crystal	system	method	remark	result
hydrogenated amorphous silicon, with 10% H (modelled as H12Si108)	reaction Si-H + HBr → Si-Br + H2 of one molecule with one Si-H bond, mean over 2 typical bonds	r2SCAN+rVV10	barely checked against measurements; a learned potential made the glass; some cells of the glass have a lower form; probably about 0.2 eV too low, to judge by coupled cluster on molecules; the molecule may have easier ways to react	transition-state energy (relative to the free gas and the empty glass) 1.25 eV
amorphous-phase GeSe2	reaction Se-Se + H2 → Se-H + H-Se of one molecule with one Se-Se bond, at one typical 2.35 Å bond, attacked Se bonded to 1 Se and 1 Ge, leaving Se bonded to 1 Se and 1 Ge at 94° to the bond	r2SCAN on r2SCAN+rVV10 geometries	barely checked against measurements; a learned potential made the glass; other bonds change too; probably about 0.2 eV too low, to judge by coupled cluster on molecules	transition-state energy (relative to the free gas and the empty glass) 1.69 eV; activation barrier (from the molecule's lowest state beside the bond) 1.73 eV
amorphous-phase SrTiO3	reaction Sr-O + H2 → Sr-H + H-O of one molecule with one Sr-O bond, lowest among the bonds of this kind examined	r2SCAN on r2SCAN+rVV10 geometries	barely checked against measurements; a learned potential made the glass; probably about 0.2 eV too low, to judge by coupled cluster on molecules; the search is unsure in glasses with a metal; reducing the cations instead may be far more favourable; the attacked bond doesn't fully break	transition-state energy (relative to the free gas and the empty glass) 0.39 eV
Si32P4O74 supercell representing PSG with Si/P = 8	reaction P=O + HCl → P(Cl)-OH of one molecule with one P=O bond, at a representative 1.45 Å P=O bond, attack at the P of the PO₄ unit with bonds of 1.45, 1.55, 1.55 and 1.59 Å, double-bond O linked to 1 P	PBE0-D3(BJ) on r2SCAN+rVV10 geometries	barely checked against measurements; the glass is a bond-switching model; probably about 0.2 eV too low, to judge by coupled cluster on molecules	transition-state energy (relative to the free gas and the empty glass) 1.24 eV; activation barrier (from the molecule's lowest state beside the bond) 1.52 eV
bridged organosilica glass (SiCOH) with 25% CH2 and 75% O bridges (simulated as Si32C16O48H32)	reaction Si-C + HBr → Si-Br + H-C of one molecule with one Si-C bond, a single 1.87 Å bond, picked for its low product energy, between the attacked Si (bound to 2 O, 2 C) and the leaving C (bound to 2 H, 2 Si, angles to the bond 103°, 114°, 116°)	rev-vdW-DF2 on r2SCAN+rVV10 geometries	barely checked against measurements; the glass is a bond-switching model; other bonds change too; probably about 0.2 eV too low, to judge by coupled cluster on molecules	transition-state energy (relative to the free gas and the empty glass) 2.84 eV; activation barrier (from the molecule's lowest state beside the bond) 3.21 eV
amorphous-phase GeS2	reaction S-S + CH3OH → S-OCH3 + H-S of one molecule with one S-S bond, d(S–S) = 2.06 Å, site selected for a low-lying TS, attacked S (1 S + 1 Ge), leaving S (1 S + 1 Ge, at 93° to the bond)	r2SCAN on r2SCAN+rVV10 geometries	barely checked against measurements; a learned potential made the glass; other bonds change too; probably about 0.2 eV too low, to judge by coupled cluster on molecules; the highest of 2 saddles; a higher saddle may lie on the way	transition-state energy (relative to the free gas and the empty glass) 2.49 eV; activation barrier (from the molecule's lowest state beside the bond) 2.35 eV
amorphous-phase CaMgSi2O6	reaction Ca-O + NH3 → Ca-NH2 + H-O of one molecule with one Ca-O bond, a single representative Ca–O bond, 2.36 Å, whose attacked Ca has 6 O nearest neighbours and whose leaving O has 1 Si, 1 Mg and 1 Ca at angles of 104° and 129° to it	rev-vdW-DF2 on r2SCAN+rVV10 geometries	barely checked against measurements; a learned potential made the glass; other bonds change too; probably about 0.2 eV too low, to judge by coupled cluster on molecules; the search is unsure in glasses with a metal; the attacked bond doesn't fully break	transition-state energy (relative to the free gas and the empty glass) 2.06 eV
amorphous silicon nitride with excess silicon and 13 at.% incorporated H (SiN:H, simulated as Si52N56H16)	reaction Si-Si + HCl → Si-Cl + H-Si of one molecule with one Si-Si bond, mean of representative bonds, n = 3	r2SCAN+rVV10	barely checked against measurements; the glass is a bond-switching model; probably about 0.2 eV too low, to judge by coupled cluster on molecules; many such bonds gave no path; at some sites the attacked bond doesn't fully break	transition-state energy (relative to the free gas and the empty glass) 2.50 eV; activation barrier (from the molecule's lowest state beside the bond) 0.63 eV
Si42C10O64 model of amorphous silicon oxycarbide containing 9 at.% carbon and no hydrogen	reaction Si-C + CH3OH → Si-OCH3 + H-C of one molecule with one Si-C bond, lowest among the bonds of this kind examined	PBE0-D3(BJ) on r2SCAN+rVV10 geometries	barely checked against measurements; the glass is a bond-switching model; probably about 0.2 eV too low, to judge by coupled cluster on molecules	transition-state energy (relative to the free gas and the empty glass) 0.30 eV
amorphous SiOₓ with x = 1.75 (modelled as Si40O70)	reaction Si-Si + H2 → Si-H + H-Si of one molecule with one Si-Si bond, lowest found in a search over such bonds	PBE0-D3(BJ) on r2SCAN+rVV10 geometries	barely checked against measurements; the glass is a bond-switching model; probably about 0.2 eV too low, to judge by coupled cluster on molecules	transition-state energy (relative to the free gas and the empty glass) 2.30 eV
Si(111) covered by 1 ML F (one per top Si atom)	etch step (*Si)SiF3 + Cl(g) → *Si• + SiClF3(g) (Cl• breaking the last Si-Si back bond; once the site has reacted with 2 F2), lateral cell area of 1.15 nm²	HSE06-D3(BJ)//r2SCAN+rVV10	this method missed its lab check on barriers; an adsorbed atom starts beneath the surface; its electronic state is in doubt; semilocal DFT tends to lower or remove radicals' barriers; without the halogen atom's spin-orbit coupling	transition-state energy (relative to the separated reactants) 0.27 eV
amorphous-phase In2O3	reaction In-O + H2 → In-H + H-O of one molecule with one In-O bond, breaking one 2.05 Å bond picked to give a low-energy product, where the target In has 5 bonds to O and the outgoing O has 3 to In, the breaking one meeting the others at 100° and 141°	r2SCAN on r2SCAN+rVV10 geometries	barely checked against measurements; a learned potential made the glass; probably about 0.2 eV too low, to judge by coupled cluster on molecules; the search is unsure in glasses with a metal; reducing the cations instead may be far more favourable; the attacked bond doesn't fully break	transition-state energy (relative to the free gas and the empty glass) 1.11 eV; activation barrier (from the molecule's lowest state beside the bond) 0.24 eV
SiO2 (amorphous, low density)	reaction Si-O + H2 → Si-H + H-O of one molecule with one Si-O bond, lowest among the bonds of this kind examined	r2SCAN on r2SCAN+rVV10 geometries	barely checked against measurements; the glass is a bond-switching model; probably about 0.2 eV too low, to judge by coupled cluster on molecules	transition-state energy (relative to the free gas and the empty glass) 2.06 eV
amorphous Si3N4 with 4.3 NH2 and 4.3 NH per nm²	etch step (*N)3Si(NH2) + HF(g) + HF(g) → (*N)3SiF + HF(g) + NH3(g) (HF replacing NH2, with a second HF as the proton's relay), at the Si that starts bonded to N at 1.72, N at 1.75, N at 1.77 and N at 1.77 Å, whose 1.72 Å bond breaks, 1.16 nm² cell	HSE06-D3(BJ)//r2SCAN+rVV10	r2SCAN+rVV10 missed its lab check on barriers; a higher saddle may lie on the way; its edge-sharing tetrahedra may be unusually reactive; one patch of a glass that a learned potential made; one site of one small amorphous model; the saddle covers only a later part of the step; the surface is metastable, as it has a lower form	transition-state energy (relative to the separated reactants) -0.56 eV
amorphous GeSe	reaction Ge-Se + HF → Ge-F + H-Se of one molecule with one Ge-Se bond, mean over 3 typical bonds	rev-vdW-DF2 on r2SCAN+rVV10 geometries	barely checked against measurements; a learned potential made the glass; probably about 0.2 eV too low, to judge by coupled cluster on molecules; many such bonds gave no path; at some sites the attacked bond doesn't fully break	transition-state energy (relative to the free gas and the empty glass) 1.04 eV; activation barrier (from the molecule's lowest state beside the bond) 1.06 eV
amorphous LaAlO3	reaction La-O + H2 → La-H + H-O of one molecule with one La-O bond, mean over 3 typical bonds	r2SCAN+rVV10	barely checked against measurements; a learned potential made the glass; probably about 0.2 eV too low, to judge by coupled cluster on molecules; the search is unsure in glasses with a metal; at some sites the attacked bond doesn't fully break; at some sites it includes a lasting rearrangement of the glass	transition-state energy (relative to the free gas and the empty glass) 1.88 eV
amorphous hydrogenated silicon carbide (a-SiC:H) containing 42 at.% hydrogen (Si40C44H60 model)	reaction Si-H + H2S → Si-SH + H2 of one molecule with one Si-H bond, at one 1.5 Å Si–H bond selected for a low transition-state energy, attacked Si coordinated by 1 H and 3 C, leaving H by 1 Si	PBE0-D3(BJ) on r2SCAN+rVV10 geometries	barely checked against measurements; the glass is a bond-switching model; probably about 0.2 eV too low, to judge by coupled cluster on molecules	transition-state energy (relative to the free gas and the empty glass) 1.47 eV; activation barrier (from the molecule's lowest state beside the bond) 1.62 eV
amorphous-phase La2Hf2O7	reaction Hf-O + NH3 → Hf-NH2 + H-O of one molecule with one Hf-O bond, scission of one typical 2.02 Å bond, first shell of attacked Hf: 6 O, of departing O: 2 Hf + 1 La, O-centered angles involving this bond 104° and 138°	r2SCAN on r2SCAN+rVV10 geometries	barely checked against measurements; a learned potential made the glass; other bonds change too; probably about 0.2 eV too low, to judge by coupled cluster on molecules; the search is unsure in glasses with a metal; the attacked bond doesn't fully break	transition-state energy (relative to the free gas and the empty glass) 2.53 eV
amorphous-phase La2Si2O7	reaction La-O + NH3 → La-NH2 + H-O of one molecule with one La-O bond, one representative site: d(La–O) = 2.68 Å, attacked La neighbors 7 O, leaving O neighbors 1 Si + 3 La, ∠La–O–X = 88°, 102°, 105° from this bond	PBE0-D3(BJ) on r2SCAN+rVV10 geometries	barely checked against measurements; a learned potential made the glass; other bonds change too; probably about 0.2 eV too low, to judge by coupled cluster on molecules; the search is unsure in glasses with a metal; includes a lasting rearrangement of the glass; a higher saddle may lie on the way	transition-state energy (relative to the free gas and the empty glass) 1.76 eV
amorphous-phase As2Se3	reaction As-As + HCl → As-Cl + H-As of one molecule with one As-As bond, d(As–As) = 2.52 Å for a single typical bond, attacked As: 2 Se, 1 As, leaving As: 2 Se, 1 As, at 93/106° to the bond	r2SCAN on r2SCAN+rVV10 geometries	barely checked against measurements; a learned potential made the glass; other bonds change too; probably about 0.2 eV too low, to judge by coupled cluster on molecules; the highest of 4 saddles	transition-state energy (relative to the free gas and the empty glass) 1.75 eV; activation barrier (from the molecule's lowest state beside the bond) 1.73 eV
amorphous-phase Hf2Si2O5N2	reaction Hf-O + NH3 → Hf-NH2 + H-O of one molecule with one Hf-O bond, a single bond of length 2.24 Å selected for low TS energy, target Hf bound to 6 O, departing O bound to 1 Si plus 2 Hf at 98° and 142° from the bond	r2SCAN+rVV10	barely checked against measurements; a learned potential made the glass; other bonds change too; probably about 0.2 eV too low, to judge by coupled cluster on molecules; the search is unsure in glasses with a metal; includes a lasting rearrangement of the glass	transition-state energy (relative to the free gas and the empty glass) -0.35 eV
amorphous-phase MgAl2O4	reaction Al-O + HF → Al-F + H-O of one molecule with one Al-O bond, lowest among the bonds of this kind examined	r2SCAN+rVV10	barely checked against measurements; a learned potential made the glass; probably about 0.2 eV too low, to judge by coupled cluster on molecules; the search is unsure in glasses with a metal; the molecule may have easier ways to react; the attacked bond doesn't fully break; a higher saddle may lie on the way	transition-state energy (relative to the free gas and the empty glass) -0.50 eV
amorphous SiO2 with one OH group per six Si atoms (Si36O75H6 model)	reaction Si-OH + H2S → Si-SH + H2O of one molecule with one Si-OH bond, at one typical 1.61 Å bond of the attacked SiO4 unit, leaving O attached to 1 H and 1 Si, its other bond at 117° to this one	rev-vdW-DF2 on r2SCAN+rVV10 geometries	barely checked against measurements; the glass is a bond-switching model; probably about 0.2 eV too low, to judge by coupled cluster on molecules; the highest of 2 saddles; a higher saddle may lie on the way	transition-state energy (relative to the free gas and the empty glass) 1.34 eV; activation barrier (from the molecule's lowest state beside the bond) 1.50 eV
amorphous-phase Al2SiO5	reaction Al-O + H2 → Al-H + H-O of one molecule with one Al-O bond, lowest among the bonds of this kind examined	PBE0-D3(BJ) on r2SCAN+rVV10 geometries	barely checked against measurements; a learned potential made the glass; probably about 0.2 eV too low, to judge by coupled cluster on molecules; the search is unsure in glasses with a metal	transition-state energy (relative to the free gas and the empty glass) 0.58 eV
4H-SiC(000-1) slab whose top C atoms each carry one H	etch step (*Si)3CH + O(g) → (*Si)3C• + OH(g) (O• taking H), lateral cell area of 0.98 nm²	RPBE//r2SCAN+rVV10	r2SCAN+rVV10 missed its lab check on barriers; on the hexagonally stacked one of this polytype's two terraces; semilocal DFT tends to lower or remove radicals' barriers	transition-state energy (relative to the separated reactants) -0.36 eV
amorphous ZrSiO4	reaction Zr-O + NH3 → Zr-NH2 + H-O of one molecule with one Zr-O bond, at one 2.19 Å bond picked as typical, with the attacked Zr bonded to 7 O, and the leaving O to 1 Si and 2 Zr at angles of 102° and 105° to the bond	rev-vdW-DF2 on r2SCAN+rVV10 geometries	barely checked against measurements; a learned potential made the glass; other bonds change too; probably about 0.2 eV too low, to judge by coupled cluster on molecules; the search is unsure in glasses with a metal; leaves out any barrier to the bond's final parting; includes a lasting rearrangement of the glass	transition-state energy (relative to the free gas and the empty glass) 1.87 eV
GaN(0001) with every top Ga atom capped, three in four by OH and one in four by H2O	reaction O-H* + Si2Cl6 → O-Si(SiCl3)Cl2* + HCl (first ligand exchange; SiCl3 = trichlorosilyl), 1.05 nm² slab cell	rev-vdW-DF2//r2SCAN+rVV10	r2SCAN+rVV10 missed its lab check on barriers; the polar slab has an unscreened field	transition-state energy (relative to the separated reactants) 0.17 eV; overall barrier (largest rise from any state to a later one, desorption included) 0.75 eV
amorphous ZnSnO3	reaction Sn-O + H2 → Sn-H + H-O of one molecule with one Sn-O bond, at one 1.96 Å bond picked for a low transition state, with the attacked Sn bonded to 5 O, and the leaving O to 2 Zn and 1 Sn at angles of 104° and 124° to the bond	rev-vdW-DF2 on r2SCAN+rVV10 geometries	barely checked against measurements; a learned potential made the glass; probably about 0.2 eV too low, to judge by coupled cluster on molecules; the search is unsure in glasses with a metal; reducing the cations instead may be far more favourable; the attacked bond doesn't fully break; the energy may include a settling of the glass; a higher saddle may lie on the way	transition-state energy (relative to the free gas and the empty glass) 1.04 eV
methyl-terminated OSG (SiCOH) with Me/Si = 1.0 (Si22C22O33H66 cell)	reaction Si-CH3 + HBr → Si-Br + CH4 of one molecule with one Si-CH3 bond, a single 1.85 Å bond, picked for its low product energy, between the attacked Si (bound to 2 O, 2 C) and the leaving C (bound to 3 H, 1 Si, angles to the bond 111°, 111°, 112°)	r2SCAN on r2SCAN+rVV10 geometries	barely checked against measurements; the glass is a bond-switching model; probably about 0.2 eV too low, to judge by coupled cluster on molecules	transition-state energy (relative to the free gas and the empty glass) 1.36 eV; activation barrier (from the molecule's lowest state beside the bond) 1.40 eV
Ge(111) covered by 1 ML H (one per top Ge atom)	etch step (*Ge)2GeCl2 + Cl(g) → (*Ge)GeCl3 + *Ge• (Cl• breaking the Ge-Ge back bond; once the site has reacted with 1 HCl), lateral cell area of 1.25 nm²	RPBE//r2SCAN+rVV10	r2SCAN+rVV10 missed its lab check on barriers; a barrierless path may exist; its electronic state is in doubt; semilocal DFT tends to lower or remove radicals' barriers; without the halogen atom's spin-orbit coupling	transition-state energy (relative to the separated reactants) -1.48 eV
hydrogenated a-SiCN containing 21 atom % H (Si46N32C26H28 supercell)	reaction Si-N + H2 → Si-H + H-N of one molecule with one Si-N bond, mean of representative bonds, n = 3	PBE0-D3(BJ) on r2SCAN+rVV10 geometries	barely checked against measurements; the glass is a bond-switching model; this glass's gap and easiest reactions may be those of defects; probably about 0.2 eV too low, to judge by coupled cluster on molecules; many such bonds gave no path; at some sites the attacked bond doesn't fully break	transition-state energy (relative to the free gas and the empty glass) 2.30 eV; activation barrier (from the molecule's lowest state beside the bond) 1.58 eV